Computed values

According to PBEsol+D3(BJ), Zn₄SSe₂Te (#156) (+2.4% (0001) biaxial strain) has an average volume per atom of 22.8 Å^3/atom.